Simulation summary

PBE run on CuAl2-type NiTa2 finished: ρ_calc = 14.79 g/cm3, E_hull (compound itself excluded from the hull) = -47 meV per atom, cohesive energy per atom = 7.26 eV per atom, N(EF) = 1.00 per eV per atom
r²SCAN run on Heusler AlZrNi2 finished: ρ_calc = 6.95 g/cm3, E_hull (compound itself excluded from the hull) = 31 meV per atom, cohesive energy per atom = 5.25 eV per atom, N(EF) = 0.78 per eV per atom
r²SCAN run on MgLi2GeO4 in Pmn21 finished: ρ_calc = 3.38 g/cm3, E_hull (compound itself excluded from the hull) = -14 meV per atom, cohesive energy per atom = 4.87 eV per atom
r2SCAN+U run on V2Li3Si2O10 in Cm finished: ρ_calc = 3.13 g/cm3, E_hull (compound itself excluded from the hull) = 44 meV per atom
r2SCAN+rVV10 run on ZrPtSe2S2 in R-3m finished: ρ_calc = 6.12 g/cm3, cohesive energy per atom = 5.05 eV per atom
r2SCAN+rVV10 run on MoNb8Se in C2/m finished: ρ_calc = 8.69 g/cm3, E_hull (compound itself excluded from the hull) = 66 meV per atom, cohesive energy per atom = 6.43 eV per atom, N(EF) = 0.91 per eV per atom
r²SCAN run on Na3Mn2FeSb3 in Cmme finished: ρ_calc = 4.58 g/cm3, cohesive energy per atom = 2.84 eV per atom
PBE run on CeSrN2 in R-3m finished: ρ_calc = 6.12 g/cm3, E_hull (compound itself excluded from the hull) = -163 meV per atom, cohesive energy per atom = 5.30 eV per atom